Calculated properties

FeIn2S4 (I-42m), (101) surface, 4.9 Å film; HSE06 (remark: doubtful: it includes the strain energy of another functional's geometry); surface formation energy: 0.38 J m-2
Ba2OsInO6 (Fm-3m), Sr substituting for Ba, 1 in 8; MACE-MPA-0 (machine-learned potential) (remark: not the ground state); substitution energy: 0.07 eV
Hf3Zr5N8 (P-1); HSE06; DOS within ~0.4 eV of E_F: 0.262 states/eV per atom
PtBiSe(001) (P213), 6.4 Å film; r2SCAN; surface formation energy: 0.50 J m-2
In2AlNP2 (P1), C substitutional on N (C_N) (next to 4 In), 1 in 4; WC; calculated occupied-unoccupied gap: 0.000 eV
NaBGeO4(100) (I-4), 4.8 Å film; mBEEF; ionization potential (IP): 6.25 eV
NaLiTe(010) (Pnma), 9.1 Å film; GW (G0W0 from PBEsol); calculated minimum direct band gap: 3.680 eV
HfSnS4 (Pmc21), sheet, 3 layers; HSE06+D3; calculated E_g: 1.23 eV
Rb2NaHgF6 (I4/m); HSE06 (remark: doubtful: the average over energy may be far from the value at the Fermi level itself, and can even change the other way); DOS within ~0.4 eV of E_F: 0.279 states/eV per atom
epsilon-ditungsten carbide, Au substitutional on W (Au_W), 1 in 18; LDA; DOS within ~0.4 eV of E_F: 0.486 states/eV per atom
YGa3 (R-3m), Ge substitutional on Ga (Ge_Ga) (12-fold site), 1 in 36; r2SCAN; length of lattice vector a: 6.245 Å; c-axis lattice parameter: 20.38 Å; average distance from the dopant site to its 12 nearest neighbors: 3.011 Å; per-atom volume change ΔV/V_0: 0.100 %
ScNbSi (P4/nmm), neutral vacant Nb site (Va_Nb), 24-atom cell, from the pure elements; BEEF-vdW (remark: doubtful: it includes the strain energy of another functional's geometry); energy of formation: 2.16 eV
Y3Ru2Au (P4/mmm), Cd substituting for Au, 1 in 4; HISS; DOS within ~0.4 eV of E_F: 0.422 states/eV per atom
Ca6ZnGa (I4/mmm), (100) surface, 13.1 Å film; LDA (remark: doubtful: it includes the strain energy of another functional's geometry); surface formation energy: 0.65 J m-2
Ga6NP3As2 (Pm), Zn substitutional on Ga (Zn_Ga) (site 5 of 6), 1 in 12; r2SCAN; length of lattice vector a: 6.609 Å; lattice parameter b: 3.757 Å; c-axis lattice parameter: 9.347 Å; average distance from the dopant site to its 4 nearest neighbors: 2.348 Å; per-atom volume change ΔV/V_0: -0.159 %
BeZnS2 (Cm); PET-OMat-S (machine-learned potential); V/N: 17.3 Å³/atom
Cd4ZnS4Se(010) (Imm2), 8.1 Å film; LDA; conduction band minimum below the vacuum level: 4.47 eV
Y3Ru2Zn(110) (P4/mmm), 4.8 Å film; BEEF-vdW; WF: 3.31 eV
SnPb3F12 (P4/mmm); r2SCAN; electron effective mass m*: 0.46 mₑ
Sr2Sb2Te(100) (I4/mmm), 8.6 Å film; r2SCAN; surface formation energy: 0.45 J m-2
BaAuGe (P63/mmc); PBEsol; DOS within ~0.4 eV of E_F: 0.726 states/eV per atom
Au4Sn2Bi3(001) (C2/m), 8.1 Å film; r²SCAN+SOC (remark: doubtful); DOS within ~0.2 eV of E_F: 0.443 states/eV per atom
Fe7Ir (I4/mmm); MACE-MPA-0 (machine-learned potential); V/N: 12.4 Å³/atom
Ti2Ni2Al (P4/mbm); PET-OMat-S (machine-learned potential); formation energy from the elements: -0.51 eV per atom